Crystal; Symmetry; Functional; Remark; Result
Zr2CN4; P-3m1; DFT-r2SCAN; -; mean electron effective mass 0.73 electron masses
Zn8Se3Te5; P3m1; DFT-PBEsol; -; volume 25.8 Å³ per atom
Hg3Cd5S8; R3m; AM05; doubtful: it includes the strain energy of another functional's geometry; formation energy -0.41 eV per atom
HfSnPtSeS5; P1; r2SCAN+rVV10; doubtful; hole mass (harmonic mean over directions) 1.163 m_e